First-principles data

Calculations on the reaction SiH(CH3)3* → SiH(CH3)2* + CH3* on Ru(0001) precovered with 3.1 Me-amd per nm² (1.59 nm² cell, Me-amd: N,N'-dimethylacetamidinate) with optB88-vdW//rev-vdW-DF2 (remark: the same calculation in rev-vdW-DF2 missed its lab check on clean surfaces' barriers; the barrier may be too high, as the path starts above the reactants' lowest state; the barrier may be too low, as DFT didn't follow the whole path) yield a transition-state energy relative to the adsorbed reactant of 2.50 eV and a TS energy vs. gas-phase reactant of 1.95 eV.
Calculations on splitting of HCOOH* into HCO* and OH* on the (211) face of rhodium with preadsorbed chlorine at 5.6 × 10¹⁴ cm⁻² (1.07 nm² cell) with RPBE//rev-vdW-DF2 (remark: the barrier may be too high, as the path starts above the reactants' lowest state; the layer rearranges into a higher form than its reference, and a lower one may exist; the reactant is unbound in this method, so this means little) yield a transition-state energy relative to the adsorbed reactant of 1.45 eV.
With RPBE//rev-vdW-DF2, we obtain for N2O* decomposition to NO* and N* on the (111) face of iridium carrying 3.1 acetylacetonate groups per square nanometer (1.61 nm² cell, acac: acetylacetonate) (remark: an adsorbed state may be short-lived; the layer has a lower arrangement that the search missed; the barrier may be far too high, as the path may not begin at the reactant's lowest pose; the search may have missed a lower arrangement of the layer; the reactant is unbound in this method, so this means little) a transition-state energy relative to the adsorbed reactant of 0.70 eV.
Calculations on the transfer of one hydrogen atom from Ni(CH2CHCH2)2* to the surface, leaving Ni(CH2CHCH2)(CH2CHCH)*, on NiAl(110) (Al/Ni-terminated, 2.1 preadsorbed CH3CH(CH2)CH3/nm²) (0.94 nm² cell) with r²SCAN+rVV10//rev-vdW-DF2 (remark: the same calculation in rev-vdW-DF2 missed its lab check on clean surfaces' barriers) yield a transition-state energy relative to the adsorbed reactant of 0.60 eV, a TS energy vs. gas-phase reactant of -0.71 eV and a ΔΔE_TS (covered − clean, each vs. gas phase) of -0.18 eV.